## (100) slab in vacuum with 10 cation layers cleaved from bulk α-PbO2-type TiO2 (space group Pbcn), indexed on a 4.5 × 5.5 × 4.9 Å cell, bare
PBEsol on r2SCAN+rVV10 geometries results
remark: not checked against measurements; these methods wrongly put other TiO2 phases below rutile
relative energy E_rel (bulk P42/mnm rutile = 0): 194.5 meV per cation
parent-crystal energy referenced to the bulk P42/mnm rutile phase: -23.0 meV per cation